crystal; symmetry; theory; elastic constant C44 [GPa]; isotropic Poisson ratio (VRH)
cubic Au1 Ga1 Li2; No. 216; GGA-PBEsol; 59.69; 0.302